Computed values

We ran RPBE on rescaled PBEsol geometries on the type-B ledge (close-packed, with a triangular microfacet as its riser) on the (111)-oriented surface of metallic rhodium (Rh) in #225 (not reconstructed, height of one monolayer) (remark: not checked against measurements; not resolved from the numerical error) and found that its A in the step energy per length β(w) = β0 + A/w² (w = terrace width) is 146 meV Å. We ran harmonic transition-state theory on optB88-vdW//rev-vdW-DF2 on the reaction Hf(N(CH3)2)4(NH)* → Hf(HN(CH3)2)(N(CH3)2)3N* on Hf/N-terminated HfN(100) (remark: the same calculation in rev-vdW-DF2 missed its lab check on barriers) and found that its base-10 logarithm of the forward reaction rate constant in s⁻¹ at 200 °C is -4.5, its base-10 logarithm of the forward reaction rate constant in s⁻¹ at 300 °C is -1.6, its base-10 logarithm of the forward reaction rate constant in s⁻¹ at 400 °C is 0.4 and its log10(k_rev/s⁻¹) at 300 °C is 5.6.